Q: What does r2SCAN+rVV10 give for C9H14N2O2 (#2)?
A: The nearest neighbours (H–N) is 1.03 Å, the nearest neighbours (C–H) is 1.09 Å, the nearest neighbours (C–O) is 1.24 Å, the nearest neighbours (C–N) is 1.34 Å and the nearest neighbours (C–C) is 1.51 Å.

Task: estimate the r²SCAN result for ZrCu2Al2 (P4/nmm).
Answer: nearest neighbours (Cu–Al) 2.28 Å and nearest neighbours (Zr–Cu) 3.00 Å

Q: What does r2SCAN+rVV10 give for C13H16N2O6S (#1)?
A: The nearest neighbours (C–N) is 1.46 Å.

Q: What does r2SCAN+rVV10 give for Ba7SrAu3 (#156)?
A: The nearest neighbours (Sr–Au) is 3.14 Å and the nearest neighbours (Ba–Au) is 3.23 Å.